Simulation summary

| crystal | symmetry | functional | result |
|---|---|---|---|
| ScIrO4 | P21/c | DFT-r2SCAN | elastic constant (C11) 298 GPa; elastic constant (C12) 155 GPa; elastic constant (C13) 107 GPa; elastic constant (C22) 341 GPa; elastic constant (C23) 120 GPa; elastic constant (C33) 346 GPa |
| orthorhombic SrLaO₂Br | Cmcm | r2SCAN shifted to the HSE06 gap | refractive index at 589 nm (along a) 1.94; refractive index at 589 nm (along b) 1.87; refractive index at 589 nm (along c) 1.96 |
| rhombohedral Ta₇Ir₆ | R3̄m | DFT-r2SCAN | mean interband ε2 from 800 to 2500 nm 53 |
| cubic RuCd₂H₆ | Fm3̄m | DFT-r2SCAN | electrons per atom (filled shells, Ru 4d) 7.8; band centre from the valence band top (filled shells, Ru 4d) -1.50 eV; electrons per atom (filled shells, Cd 4d) 10; band centre from the valence band top (filled shells, Cd 4d) -7.49 eV; electrons per atom (filled shells, H 1s) 1.3; band centre from the valence band top (filled shells, H 1s) -3.32 eV |
| tetragonal Ce₂EuS₂F₄ | I4/mmm | DFT-r2SCAN | unscreened plasma energy of free electrons 0.77 eV; lowest plasmon 0.72 eV; width of clear window above plasmon 0.00 eV; sunlight absorbed by an opaque piece 86 %; daylight through a 10 nm film 92 %; mean interband ε2 from 800 to 2500 nm 1.8 |
| rhombohedral CaBi₂Se₄ | R3̄m | r2SCAN + SOC | valence spin splitting 0.00 meV; valence spin splitting coefficient α 0.00 eV Å; conduction spin splitting 0.00 meV; conduction spin splitting coefficient α 0.00 eV Å |
| orthorhombic Hf₄Ni₃Pd | Pmm2 | DFT-r2SCAN | reflectance (450 nm) 50 %; reflectance (550 nm) 51 %; reflectance (633 nm) 53 %; reflectance (650 nm) 53 % |
| hexagonal K₆VP₄ | P6₃mc | DFT-HSE06 | calculated gap of one spin 1.70 eV |